Calculated properties

According to r2SCAN-D4/SMD//B3LYP-D4, aqueous Si–N bond cleavage in Si(NH2)3-N(SiH3)2 (Si3N4 cluster model) by H2O with the assistance of NH3 (3 further explicit waters, etchant at 1 mol/L, associative path) (remark: this method missed its lab check; in ωB97M-V/SMD it lies below a neighboring minimum, so is no barrier from that side) has a ΔG(TS3, 2 H transfers) vs. separated reactants at 25 °C of 19.9 kJ/mol.